{"formula": "Pd₃InSn₂", "sg": "P6̄m2", "case": "at 2 GPa", "xc": "r2SCAN", "V/N [Å^3/atom]": 20}
{"formula": "CsMnVF₆", "sg": "P312", "xc": "SevenNet-0 (machine-learned potential)", "V/N [Å^3/atom]": 20}
{"formula": "NaNi₂AlSe₄", "sg": "I4̄2m", "xc": "PBEsol", "V/N [Å^3/atom]": 20}
{"formula": "AgCdGaTe₂Se", "sg": "Cc", "case": "-3% biaxial strain in the (100) plane", "xc": "MACE-MPA-0 (machine-learned potential)", "V/N [Å^3/atom]": 30}